Calculated properties

CsRbK2Nb4O12 (I4/mmm) / MACE-MPA-0 (machine-learned potential) (remark: doubtful: the cell and its end members may not have kept one structure) / formation energy referenced to the P4/mmm phases of RbKNb₂O₆ and CsKNb₂O₆: 0.407 meV per atom